Computed values

We ran r2SCAN+rVV10 on C5H6O2S3Se (P21/c, #14) and found that its C–H nearest-neighbor distance is 1.09 angstrom, its O–S nearest-neighbor distance is 1.44 angstrom, its C–S nearest-neighbor distance is 1.72 angstrom and its C–Se nearest-neighbor distance is 1.81 angstrom. When RbH2TeCl8 (P-1) is calculated with r2SCAN+rVV10, the H–Cl nearest-neighbor distance is 1.30 angstrom, the Te–Cl nearest-neighbor distance is 2.45 angstrom and the Rb–Cl nearest-neighbor distance is 3.23 angstrom. We ran r2SCAN+U on NiEu2RaO5 (Immm, #71) and found that its Ni–O nearest-neighbor distance is 1.92 angstrom, its Eu–O nearest-neighbor distance is 2.33 angstrom and its Ra–O nearest-neighbor distance is 2.95 angstrom. We ran r2SCAN+rVV10 on YLaBr6 (C2/m, #12) and found that its Y–Br nearest-neighbor distance is 2.78 angstrom and its La–Br nearest-neighbor distance is 2.92 angstrom.